DFT results

compound	symmetry	case	method	result
Ba4GeSb4	P-43n	temperature: 300, mass of: Ba, mass: 300.0	Boltzmann equation in r2SCAN+rVV10, with Ba's mass set to 300	average lattice thermal conductivity at 300 K (BTE, r2SCAN) with the atomic mass of one element changed 1.22 W/m·K; lattice thermal conductivity along the most conductive direction at 300 K (BTE, r2SCAN, atomic mass of one element changed) 1.22 W/m·K; r2SCAN BTE phonon thermal conductivity κph in the direction of poorest heat conduction at 300 K, with one element assigned a different mass 1.22 W/m·K; ratio of maximum to minimum directional lattice thermal conductivity at 300 K from the Boltzmann transport equation with r2SCAN and an altered atomic mass for one element 1.00; direction-averaged κL at 300 K without isotope scattering (r2SCAN phonon BTE, modified atomic mass for one element) 1.22 W/m·K; mean phonon Γ/ω at 300 K (r2SCAN BTE, atomic mass of one species altered) 2.00 %
ScBeCF	R-3m	temperature: 300, mass of: F, mass: 1.0	Boltzmann equation in r2SCAN+rVV10, with F's mass set to 1	average lattice thermal conductivity at 300 K (BTE, r2SCAN) with the atomic mass of one element changed 29.36 W/m·K; direction-averaged κL at 300 K without isotope scattering (r2SCAN phonon BTE, modified atomic mass for one element) 29.37 W/m·K; mean phonon Γ/ω at 300 K (r2SCAN BTE, atomic mass of one species altered) 1.00 %; relative coherence contribution to the lattice thermal conductivity at 300 K (BTE, r2SCAN, one element's mass changed) 0.52 %; four-phonon contribution to the total scattering rate of heat-carrying phonons at 300 K with one element's mass modified (BTE, r2SCAN) 1.7 %; phonon MFP at 50% κL accumulation at 300 K from the r2SCAN BTE with the atomic mass of one element modified 60.2 nm
GaP3N6	Fdd2	temperature: 300, mass of: Ga, mass: 31.0	Boltzmann equation in r2SCAN, with Ga's mass set to 31	average lattice thermal conductivity at 300 K (BTE, r2SCAN) with the atomic mass of one element changed 27.36 W/m·K; lattice thermal conductivity along the most conductive direction at 300 K (BTE, r2SCAN, atomic mass of one element changed) 35.40 W/m·K; r2SCAN BTE phonon thermal conductivity κph in the direction of poorest heat conduction at 300 K, with one element assigned a different mass 20.18 W/m·K; ratio of maximum to minimum directional lattice thermal conductivity at 300 K from the Boltzmann transport equation with r2SCAN and an altered atomic mass for one element 1.75; direction-averaged κL at 300 K without isotope scattering (r2SCAN phonon BTE, modified atomic mass for one element) 27.48 W/m·K; mean phonon Γ/ω at 300 K (r2SCAN BTE, atomic mass of one species altered) 0.59 %
LuAlO3 perovskite	-	temperature: 300, mass of: Lu, mass: 157.2	Boltzmann equation in r2SCAN, with Lu's mass set to 157.2	average lattice thermal conductivity at 300 K (BTE, r2SCAN) with the atomic mass of one element changed 11.34 W/m·K; lattice thermal conductivity along the most conductive direction at 300 K (BTE, r2SCAN, atomic mass of one element changed) 11.95 W/m·K; r2SCAN BTE phonon thermal conductivity κph in the direction of poorest heat conduction at 300 K, with one element assigned a different mass 10.50 W/m·K; ratio of maximum to minimum directional lattice thermal conductivity at 300 K from the Boltzmann transport equation with r2SCAN and an altered atomic mass for one element 1.14; direction-averaged κL at 300 K without isotope scattering (r2SCAN phonon BTE, modified atomic mass for one element) 11.37 W/m·K; mean phonon Γ/ω at 300 K (r2SCAN BTE, atomic mass of one species altered) 1.42 %